{"compound": "a shorted capacitor of wurtzite Zn0.67Mg0.33O (0001) between Au(111) electrodes", "system": "8 cation planes thick, ordered alloy with zigzag chains of the rarer cation, fcc Au strained to fit the film, abrupt single-domain model", "method": "r2SCAN+rVV10", "remark": "not checked against measurements", "minimum principal strain of the electrode matched to the film (tensile positive) [%]": -3.6, "maximum principal strain of the electrode matched to the film (tensile positive) [%]": -3.5}
{"compound": "RhAl(001)/PbZr0.5Ti0.5O3(001)/RhAl(001) capacitor (P4mm film, Rh-terminated electrodes) under short-circuit boundary conditions", "system": "17 cation planes thick, ending in PbO, ordered alloy, CsCl-type RhAl strained to fit the film, abrupt single-domain model", "method": "r2SCAN+rVV10", "remark": "not checked against measurements", "minimum principal strain of the electrode matched to the film (tensile positive) [%]": -5.2, "maximum principal strain of the electrode matched to the film (tensile positive) [%]": -5.2}